formula & symmetry & case & functional & remark & result \\
\hline
CaTa2SbO3N3 & R3 & (10-11) surface & r2SCAN & perhaps lowered by a distortion & surface formation energy 0.99 J/m^2 \\
Tb2Fe3Al & P63/mmc & (10-12) surface & r2SCAN & - & surface formation energy 1.47 J/m^2 \\
SnGaInCdP4 & I-4 & - & HSE06+D3 & - & formation energy per atom -0.26 eV per atom \\
In3S4 & P21/m & ISPIN = 1 & r2SCAN & - & density 4.92 g/cm³; cohesive energy (E_coh) 3.39 eV per atom; electronic DOS g(EF) 0.19 per eV per atom \\